bare W(110) slab, WF6 adsorbed on a full inhibitor layer of butanethiol (bound by BuSH → C4H9S* + ½ H2; 6.1 per nm²), less one molecule per cell,, 1.48 nm² supercell; r²SCAN+rVV10 (remark: the inhibitors move aside, over an unknown barrier; the reference layer relaxed to a lower form); minimum F(molecule)–W(surface) distance 2.07 Å; d_min(W_mol–W_surf) 2.83 Å; height of the precursor W atom above the topmost heavy atom of the undisturbed layer -4.7 Å; sum of the Bader net atomic charges over the adsorbed molecule -1.88 e